Computed values

r²SCAN gives an O atom (bonded to 3 Ga; 2.06 Å from the defect) at interstitial H (charge +1; as a hydroxyl; nearest metals Ga at 2.4 Å, Ga at 2.4 Å, Ga at 2.8 Å, Ga at 3.0 Å and Ga at 3.3 Å) in amorphous form of Ga2O3 (remark: not checked against measurements; a learned potential made the glass; without the cell's charged background, about 0.2 eV higher per unit of positive charge; with the core hole its sign may differ) an initial-state contribution to the O 1s binding energy shift from the average over O atoms in the defect-free film of 0.41 eV and a defect-induced initial-state shift in the O 1s binding energy of the same atom of 0.14 eV.
r²SCAN gives an O atom (bonded to 1 In, 1 Ga and 1 Zn; 2.90 Å from the defect) at an O vacancy holding one H (charge -1; as H on metal; the missing O was bonded to 1 In, 1 Ga and 2 Zn; nearest metals Zn at 1.9 Å, Zn at 2.0 Å, Ga at 2.0 Å, In at 2.2 Å and Zn at 2.8 Å) in amorphous In-Ga-Zn oxide (In:Ga:Zn = 1:3:6) (remark: not checked against measurements; a learned potential made the glass; it may ionize in a larger cell; metals trap two of the electrons, and in HSE06 such forms are almost never as stable as charge +1; without the cell's charged background, about 0.2 eV higher per unit of positive charge; with the core hole its sign may differ) an initial-state contribution to the O 1s binding energy shift from the average over O atoms in the defect-free film of -0.54 eV and a defect-induced initial-state shift in the O 1s binding energy of the same atom of -0.21 eV.
r²SCAN gives an O atom (bonded to 2 In and 2 Ga; 4.00 Å from the defect) at interstitial H (charge +1; as a hydroxyl; nearest metals Ga at 2.4 Å, Ga at 2.5 Å, In at 2.5 Å, Ga at 2.6 Å and In at 2.8 Å) in amorphous oxide of In and Ga in the atomic ratio 1:2 (remark: not checked against measurements; a learned potential made the glass; without the cell's charged background, about 0.2 eV higher per unit of positive charge; with the core hole its sign may differ) an initial-state contribution to the O 1s binding energy shift from the average over O atoms in the defect-free film of 0.09 eV and a defect-induced initial-state shift in the O 1s binding energy of the same atom of 0.13 eV.
r²SCAN gives an O atom (neighbours Ga at 1.88 Å (which has 5 O), Ga at 1.89 Å (4 O), Zn at 1.95 Å (5 O), Zn at 2.47 Å (5 O)) in amorphous oxide of Ga and Zn in the atomic ratio 1:1 (pristine, quenched model 7) (remark: not checked against measurements; a learned potential made the glass) an initial-state contribution to the O 1s binding energy shift from the average over O atoms in the defect-free film of -0.38 eV.